Calculated properties

Task: estimate the MACE-MPA-0 (a learned potential that was trained on PBE), at its own relaxed structure and not DFT's result for 2H-tin disulfide.
Answer: formation energy -0.38 eV/atom
As measured, it has a formation enthalpy of -167.4 kJ/mol (298 K).

Task: estimate the revPBE+D3 result for rhombohedral TiF3 in R-3c.
Answer: formation energy -3.14 eV/atom
Measurements on TiF3 (R-3c) find a formation enthalpy of -1435.5 kJ/mol (298.15 K).